First-principles data

Calculations on Ag2Y2Te3S (space group #8) with r2SCAN+SOC yield a valence spin splitting of 3 meV, a valence spin splitting coefficient α of 0.21 eV Å, a conduction spin splitting of 2 meV and a conduction spin splitting coefficient α of 0.14 eV Å.
Calculations on GaOF (space group #14) with r2SCAN+SOC yield a valence spin splitting of 0.00 meV, a valence spin splitting coefficient α of 0.00 eV Å, a conduction spin splitting of 0.00 meV and a conduction spin splitting coefficient α of 0.00 eV Å.
Calculations on MgRb2I2Cl2 (space group #139) with r2SCAN+SOC yield a valence spin splitting of 0.00 meV, a valence spin splitting coefficient α of 0.00 eV Å, a conduction spin splitting of 0.00 meV and a conduction spin splitting coefficient α of 0.00 eV Å.
Calculations on CaBr2·6H2O (space group #150) with r2SCAN+SOC yield a valence spin splitting of 2 meV and a conduction spin splitting of 0.00 meV.
With r2SCAN+SOC, we obtain for GaAsSeS3 (space group #1) a valence spin splitting of 4 meV, a valence spin splitting coefficient α of 0.08 eV Å, a conduction spin splitting of 0.00 meV and a conduction spin splitting coefficient α of 0.08 eV Å.
With r2SCAN+SOC, we obtain for Ca2Zn2Sb3 (calcium zinc antimonide) (space group #12) a valence spin splitting of 0.00 meV, a valence spin splitting coefficient α of 0.00 eV Å, a conduction spin splitting of 0.00 meV and a conduction spin splitting coefficient α of 0.00 eV Å.
With r2SCAN+SOC, we obtain for TlScMo2O8 (thallium scandium molybdenum oxide) (space group #164) a valence spin splitting of 0.00 meV, a valence spin splitting coefficient α of 0.00 eV Å, a conduction spin splitting of 0.00 meV and a conduction spin splitting coefficient α of 0.00 eV Å.
Calculations on KCaBiBr6 (potassium calcium bismuth bromide) (space group #163) with r2SCAN+SOC yield a valence spin splitting of 0.00 meV, a valence spin splitting coefficient α of 0.00 eV Å, a conduction spin splitting of 0.00 meV and a conduction spin splitting coefficient α of 0.00 eV Å.
Calculations on Fr4Ca3Cl10 (francium calcium chloride) (space group #139) with r2SCAN+SOC yield a valence spin splitting of 0.00 meV, a valence spin splitting coefficient α of 0.00 eV Å, a conduction spin splitting of 0.00 meV and a conduction spin splitting coefficient α of 0.00 eV Å.
Calculations on MgSrAsI (space group #166) with r2SCAN+SOC yield a valence spin splitting of 0.00 meV, a valence spin splitting coefficient α of 0.00 eV Å, a conduction spin splitting of 0.00 meV and a conduction spin splitting coefficient α of 0.00 eV Å.
Calculations on C6H15BaO13P3 (space group #2) with r2SCAN+SOC yield a valence spin splitting of 0.00 meV, a valence spin splitting coefficient α of 0.00 eV Å, a conduction spin splitting of 0.00 meV and a conduction spin splitting coefficient α of 0.00 eV Å.
With r2SCAN+SOC, we obtain for LiSrScCl6 (lithium strontium scandium chloride) (space group #163) a valence spin splitting of 0.00 meV, a valence spin splitting coefficient α of 0.00 eV Å, a conduction spin splitting of 0.00 meV and a conduction spin splitting coefficient α of 0.00 eV Å.
Calculations on Ba2AtBrF2 (space group #99) with r2SCAN+SOC yield a valence spin splitting of 0.00 meV and a conduction spin splitting of 0.00 meV.
With r2SCAN+SOC, we obtain for K2NaIn3Cl6 (potassium sodium indium chloride) (space group #12) a valence spin splitting of 0.00 meV, a valence spin splitting coefficient α of 0.00 eV Å, a conduction spin splitting of 0.00 meV and a conduction spin splitting coefficient α of 0.00 eV Å.
With r2SCAN+SOC, we obtain for C9H10N4O4 (space group #2) a valence spin splitting of 0.00 meV, a valence spin splitting coefficient α of 0.00 eV Å, a conduction spin splitting of 0.00 meV and a conduction spin splitting coefficient α of 0.00 eV Å.
With r2SCAN+SOC, we obtain for Tl2BaC2O6 (space group #166) a valence spin splitting of 0.00 meV, a valence spin splitting coefficient α of 0.00 eV Å, a conduction spin splitting of 0.00 meV and a conduction spin splitting coefficient α of 0.00 eV Å.